Zr2Pd2Cu2GaAl (P-4m2), V(Cu)^0, 32 atoms per supercell, pure elements as reference
functional: PBEsol
formation energy E_f: 0.52 eV

Hf3Rh4In (R-3m), V(Hf)^0 (14-fold site), 32 atoms per supercell, pure elements as reference
functional: PBEsol
formation energy E_f: 2.59 eV

VRh7 (Fm-3m), neutral Rh-on-V antisite, 32-atom cell
functional: HSE06
density of states within about 0.4 eV of the Fermi energy: 0.803 states/eV per atom

Rb2K2BeAs2 (R-3m), (11-20) surface, 5.7 Å film
functional: HSE06
computed smallest valence-to-conduction band gap at the same k-point: 0.904 eV

CsLiMgS2 (C2/m), V(Cs)^0, supercell of 30 atoms
functional: DSH
computed largest eigenvalue gap in the neighborhood of the Fermi level: 4.177 eV
net spin magnetization integrated over the cell: 1 μB
maximum spin magnetic moment on a single atom: 0.117 μB

Co4Ni3 (P63/m), neutral Co vacancy (next to 9 Co and 3 Ni), 28-atom cell
functional: r2SCAN
average outward displacement of the defect's nearest neighbors: -0.027 angstrom
maximum displacement of a host atom from its unrelaxed position: 0.038 angstrom

Ta8Pb (I4/mmm)
functional: r2SCAN
average volume per atom: 18.7 Å³/atom

TiTaW2 (F-43m), (110) surface, film thickness 9.0 Å
functional: AM05
work function φ: 4.22 eV

TaPdCu4 (F-43m), vanadium substituting for Ta, substituted fraction x = 1/4
functional: HSE06
remark: doubtful: the average over energy may be far from the value at the Fermi level itself, and can even change the other way
density of states within about 0.4 eV of the Fermi energy: 0.360 states/eV per atom

TiV4Mo (Cmmm)
functional: RPA@r2SCAN
mixing energy relative to V5Mo and Ti5Mo in the Cmmm structure: 24.52 meV atom⁻¹

beta-platinum(IV) oxide, (110) surface, film thickness 15.9 Å
functional: HSE12
remark: doubtful: it includes the strain energy of another functional's geometry
surface energy γ: 1.93 J m⁻²

CuAuSn (I4/mmm), Pd substituting for Cu, 1 in 10
functional: PET-MAD-S 1.6 (machine-learned potential)
substitution energy E_sub: -0.68 eV

Ba2TiNbO6 (P4/mmm)
functional: PBEsol
density of states within about 0.4 eV of the Fermi energy: 0.200 states/eV per atom

Pd2TeSe6 (P-31m)
functional: HSE06
computed VBM–CBM gap: 0.00 eV

NbVSb4 (Cm)
functional: TM
density of states within about 0.4 eV of the Fermi energy: 0.356 states/eV per atom

Cd3Zn3S2Se4 (Cm), As(S) (site 2 of 2), substituted fraction x = 1/6
functional: PBEsol
remark: doubtful
net spin magnetization integrated over the cell: 0.409 μB
maximum spin magnetic moment on a single atom: 0.086 μB